Calculated properties

| Compound | Case | Theory | Remark | Solute segregation energy, referenced to a substitutional site in bulk Cu (negative values favour segregation) [eV] |
|---|---|---|---|---|
| Al at the Σ9 (221)[1-10] symmetric tilt grain boundary in fcc Cu | substituting for Cu 3.4 Å from the boundary plane, one solute atom per 0.77 nm² | r2SCAN | this method missed its lab check | 0.04 |